DFT results

1. (001)-oriented monoclinic HfO<sub>2</sub> after surface hydroxylation (7.6 × 10¹⁴ OH/cm² in bridging sites), C atom (in C11H24HfN3; bonded to 3 H and N; C-N 1.46 Å; one of 4 alike) of reacted HfCp(NMe2)3 (turned into C11H24HfN3 (with H from the slab, on Hf and O)), coverage 0.95 per nm²: PBEsol ΔSCF on r2SCAN+rVV10 geometries (remark: not checked against measurements; other products may be lower) ΔE<sub>B</sub>(C 1s) relative to C bound to one N and 3 H in gaseous (C5H5)Hf[N(CH3)2]3 0.16 eV
2. Ru(0001)-(1×1)-H with H in all fcc hollows, C atom (in C12H33HfN4, which has no bond to the surface; bonded to 2 H, N and C; C-N 1.46 Å, C-C 1.51 Å) of reacted Hf(NEtMe)4 (turned into C12H33HfN4 (with H from the slab, with no bond to the surface)), coverage 0.63 per nm²: r2SCAN ΔSCF on r2SCAN+rVV10 geometries (remark: not checked against measurements; other products may be lower; the hole is probably overscreened in this small cell) core-level C 1s binding-energy shift (relative to C bonded to 2 H, N and C in gaseous Hf(NEtMe)4, after adding the adsorbate-free surface's work function) 0.19 eV, final-state (screening) part of the C 1s shift (relative to C bonded to 2 H, N and C in gaseous Hf(NEtMe)4, after adding the adsorbate-free surface's work function) -1.43 eV